Simulation summary

Ag3Cd3Sn2 [Pmm2] was studied in PBEsol, where its formation energy equals 0.02 eV/atom.
Within PBE+D3(BJ), ordered Ga0.2Al0.8As [R3m] (remark: doubtful: it includes the strain energy of another functional's geometry) is found to have a formation energy of -0.40 eV/atom.
Within PBE, hexagonal LaCl3 (remark: doubtful: it includes the strain energy of another functional's geometry) is found to have a formation energy of -2.45 eV/atom. As measured, it has a formation enthalpy of -255.91 kcal/mol (298 K, solution calorimetry).
Cu2GeTe3 [Imm2] was studied in SevenNet-0 (machine-learned potential), where its formation energy equals -0.13 eV/atom. In the lab, Cu2GeTe3 (phase not stated) shows a formation enthalpy of -92 kJ/mol (298 K, EMF).
Within WC, MnP-type PdSi [Pnma] is found to have a formation energy of -0.59 eV/atom. In the lab, it shows a formation enthalpy of -54 kJ/mol.
A two-dimensional (2D) nanosheet of ordered GeS0.5Se0.5 [P2_1/m] (1-layer-thick film) was studied in LDA (remark: doubtful: it includes the strain energy of another functional's geometry), where its formation energy equals -0.16 eV/atom.
Within r²SCAN, Zr4TiCN4 [Immm] is found to have a formation energy of -1.79 eV/atom.
Within PBEsol+D3(BJ), CdHgI4 [P-4m2] (remark: doubtful: it includes the strain energy of another functional's geometry) is found to have a formation energy of -0.74 eV/atom.
Within MACE-MPA-0 (machine-learned potential), a two-dimensional (2D) nanosheet of 1T-TaS2 (1-layer-thick film) (remark: doubtful: it includes the strain energy of another functional's geometry) is found to have a formation energy of -1.03 eV/atom.
Within optB86b-vdW, HfPtGe2 [Pmn21] (remark: doubtful: it includes the strain energy of another functional's geometry) is found to have a formation energy of -0.51 eV/atom.
Within PET-MAD-S 1.6+D3(BJ) (machine-learned potential), In2Al2BAs5 [Cm] is found to have a formation energy of -0.28 eV/atom.
Within PBEsol, Sr2TiSnO6 [P4/mmm] is found to have a formation energy of -2.79 eV/atom.
CdHgZn3S5 [R3m] was studied in PET-OMat-S (machine-learned potential), where its formation energy equals -0.61 eV/atom.
Si2SnGe [P21/m] was studied in PET-MAD-S 1.6 (machine-learned potential), where its formation energy equals 0.10 eV/atom.
Within PBE, HfSnSiGeO8 [I-4m2] (remark: doubtful: it includes the strain energy of another functional's geometry) is found to have a formation energy of -2.27 eV/atom.
ordered Ta0.6Nb0.4C [R-3m] was studied in PET-MAD-S 1.6 (machine-learned potential), where its formation energy equals -0.72 eV/atom.
A sheet of Ag4BrClI2 [I4mm] (1 layer) was studied in PBE+D3(BJ), where its formation energy equals -0.30 eV/atom.
Within LDA, 3R-NbS2 [R3m] (remark: doubtful: it includes the strain energy of another functional's geometry) is found to have a formation energy of -1.24 eV/atom. In the lab, NbS2 (phase not stated) shows a formation enthalpy of -356 kJ/mol (298.15 K).
Within PBE, Fe3Ni2 [C2/m] is found to have a formation energy of 0.00 eV/atom.
ordered Hf0.5Zr0.5 [P-6m2] was studied in PBEsol, where its formation energy equals 0.00 eV/atom.
Ba2HfO4 [I4/mmm] was studied in AM05 (remark: doubtful: it includes the strain energy of another functional's geometry), where its formation energy equals -3.12 eV/atom.
ordered Hf0.75Ti1.25N [Amm2] was studied in PET-OMat-S (machine-learned potential), where its formation energy equals -1.32 eV/atom.
Within r²SCAN, ordered CdS0.8Se0.2 [R3m] is found to have a formation energy of -0.81 eV/atom.
Zn3CdTeSe3 [R3m] was studied in optB88-vdW (remark: doubtful: it includes the strain energy of another functional's geometry), where its formation energy equals -0.63 eV/atom.